DFT results

[rigid-ion Morse (force field)] 1T-Li2NiO2, (0001) surface plane, film thickness 4.9 Å: surface energy = 0.70 J/m²
[HSE06] rhombohedral ordered Mg0.2Cd0.8Se0.4Te0.6 [R3m, #160], (11-20) surface plane, film thickness 6.7 Å: computed smallest direct gap = 2.372 eV
[vdW-DF3-opt1] orthorhombic Cu2SiTe3 [Imm2, #44], (100) surface plane, film thickness 6.3 Å (remark: doubtful: it includes the strain energy of another functional's geometry): surface energy = 0.43 J/m²
[HSE06+D3(BJ)] Ga5Al3Te3Se5 [P3m1], Fe substituting for Ga (site 4 of 5), 1 in 15: computed gap between filled and empty levels = 0.370 eV, net spin moment of the cell = 5 μB, largest spin moment on one atom = 3.775 μB
[PBEsol] tetragonal Al2Co3Si [P4/mmm, #123], (110) surface plane, film thickness 3.9 Å: work function = 4.89 eV
[r2SCAN] NaO2Br [P21/c], neutral Br vacancy, 32-atom cell, from the pure elements: formation energy = 1.00 eV
[MS1] tetragonal Co5FeZn2 [I4/mmm, #139], (100) surface plane, film thickness 9.8 Å: work function = 4.83 eV
[SevenNet-l3i5 (machine-learned potential)] corundum-type In2O3 [R-3c], (0001) surface, 9.7 Å film: surface energy = 0.99 J/m²